Ge<sub>3</sub>Mo<sub>5</sub> (P6<sub>3</sub>/mcm, no. 193); RPBE; spin moment per Mo atom 0.00 μB
MoF5 (C2/m); BLYP (remark: it relaxed far from the starting structure); spin moment per Mo atom 0.45 μB
beta-Mo<sub>2</sub>N; SCAN; spin moment per Mo atom 0.00 μB
Mo<sub>3</sub>Sb<sub>7</sub> (Im-3m, no. 229); HSEsol; spin moment per Mo atom 0.00 μB
GaMo<sub>4</sub>S<sub>8</sub> (F-43m, no. 216); r²SCAN0; spin moment per Mo atom 0.23 μB
distorted rutile MoO<sub>2</sub>; PBE+D3; spin moment per Mo atom 0.00 μB
I<sub>2</sub>Mo (Cmce, no. 64); revPBE (remark: it relaxed far from the starting structure); spin moment per Mo atom 0.00 μB
potassium red bronze (KMo<sub>3</sub>O<sub>9</sub>); DFT-PBEsol; spin moment per Mo atom 0.00 μB
delta-MoN (P6<sub>3</sub>mc, no. 186); revPBE+D3; spin moment per Mo atom 0.00 μB
Mo2S3 (P21/m); rev-vdW-DF2; spin moment per Mo atom 0.00 μB
Cl<sub>2</sub>MoO (C2/m, no. 12); DFT-PBEsol; spin moment per Mo atom 0.00 μB